Q: What does RPBE give for the point defect Cr_{Co} in CoSi2 (No. 225) (remark: not checked against measurements; it's magnetic in only some functionals)?
A: The ΔEf relative to the most stable Cr site (Co-rich limit set by E_f = 0 for a native defect) is 2.08 eV, the ΔEf relative to the most stable Cr site (Si-rich limit set by E_f = 0 for a native defect) is 1.17 eV and the defect formation energy relative to the lowest-energy Cr site, with chemical potentials halfway between their extremes is 1.63 eV.